r2SCAN meta-GGA run on Hf2ZnGa (Amm2) (remark: metallic, and in good metals electrons carry most of the heat) finished: bulk over shear modulus = 1.76, longitudinal sound speed = 4.49 km/s, transverse sound speed = 2.55 km/s, mean sound speed = 2.84 km/s, Debye temperature = 321 K, minimum lattice thermal conductivity = 0.77 W/(m K)
r2SCAN+rVV10 run on AgCs₂Br₂F₂ (Cmce, No. 64) finished: energy above hull = 24 meV/atom, cohesive energy = 3.20 eV/atom, density = 4.81 g/cm³
r2SCAN meta-GGA run on In₃Ti₄Hf (P4/mmm, No. 123) finished: log moment slope with log volume = 2.70, hydrostatic bulk modulus = 101 GPa
r2SCAN+rVV10 run on C10H18N4O4S3 (P-1) finished: nearest neighbours (C–H) = 1.09 Å, nearest neighbours (C–O) = 1.21 Å, nearest neighbours (C–N) = 1.29 Å, nearest neighbours (N–S) = 1.68 Å, nearest neighbours (C–S) = 1.74 Å
r2SCAN meta-GGA run on Ni₄S (P4̄2₁c, No. 114) finished: field gradient Vzz (Ni) = 4.87 ×10²¹ V/m², field gradient's asymmetry (Ni) = 0.15, quadrupole coupling size (Ni) = 19.1 MHz, highest NQR line (Ni) = 9.57 MHz, field gradient Vzz (S) = 1.01 ×10²¹ V/m², field gradient's asymmetry (S) = 0.00
r2SCAN meta-GGA run on CeYN2 (R-3m) finished: nearest neighbours (Y–N) = 2.48 Å, nearest neighbours (Ce–N) = 2.51 Å
r2SCAN meta-GGA run on Ca2Pd3PtGe4 (P-4m2) finished: mean Bader basin volume (Ca) = 13.8 Å³, mean Bader basin volume (Pd) = 21.3 Å³, mean Bader basin volume (Pt) = 23.5 Å³, mean Bader basin volume (Ge) = 18.1 Å³
r2SCAN meta-GGA run on Ga₂CoSc (Pnma, No. 62) finished: colour CIELAB (L*) = 78, colour CIELAB (a*) = -2, colour CIELAB (b*) = 5, colour CIELAB (C*) = 6